Computed values

DFT-LDA run on LiO [P-6m2], sheared by +3% between the [0001] and [11-20] axes finished: strain energy Es = 0.412 meV atom⁻¹, shear stress = 0.554 GPa
rVV10 run on BiSeBr [P63mc], biaxially strained by +2.25% in the (0001) plane, cell otherwise fixed finished: strain energy Es = 7.333 meV atom⁻¹, mean in-plane stress (negative in compression) = 1.546 GPa
r2SCAN meta-GGA run on Al5N2P3 [R3m], -2.4% uniaxial strain along [11-20], other dimensions held finished: strain energy Es = 5.823 meV atom⁻¹, uniaxial stress (tension positive) = -4.950 GPa
r2SCAN meta-GGA run on beta-Ga2O3, biaxially strained by +3% in the (010) plane, cell otherwise fixed finished: strain energy Es = 24.22 meV atom⁻¹, mean in-plane stress (negative in compression) = 11.55 GPa
PET-OMAD-S (machine-learned potential) run on CdO [Fm-3m], ε_biax = -2.25% in the (110) plane finished: strain energy Es = 8.195 meV atom⁻¹, mean in-plane stress (negative in compression) = -4.524 GPa
MEAM (force field) run on wurtzite AlN [P63mc], sheared by +3.38% between the [0001] and [11-20] axes finished: strain energy Es = 2.543 meV atom⁻¹, shear stress = 2.288 GPa
rev-vdW-DF2 run on Li3Cl2At [Imm2], ε_biax = -1.2% in the (001) plane finished: strain energy Es = 0.266 meV atom⁻¹, mean in-plane stress (negative in compression) = -0.164 GPa
r2SCAN+rVV10+SOC run on pyrite-type PbO2 [Pa-3], sheared by +3% between the [110] and [001] axes finished: strain energy Es = 2.736 meV atom⁻¹, shear stress = 2.298 GPa
PET-OMat-S (machine-learned potential) run on Ba2ScO3F [P4/nmm], uniaxially strained by -1.6% along [001] finished: strain energy Es = 1.196 meV atom⁻¹, uniaxial stress (tension positive) = -1.414 GPa
PET-OMAD-S (machine-learned potential) run on β-HgS, sheared by +3.6% between the [110] and [001] axes finished: strain energy Es = 2.381 meV atom⁻¹, shear stress = 0.821 GPa
MACE-MPA-0 (machine-learned potential) run on ordered BaSe0.25S0.5Te0.25 [Pmmm], uniaxially strained by +0.5% along [001] finished: strain energy Es = 0.152 meV atom⁻¹, uniaxial stress (tension positive) = 0.261 GPa
r2SCAN meta-GGA run on SrZn2O3 [Immm], biaxially strained by -4.5% in the (001) plane, cell otherwise fixed finished: strain energy Es = 50.82 meV atom⁻¹, mean in-plane stress (negative in compression) = -16.00 GPa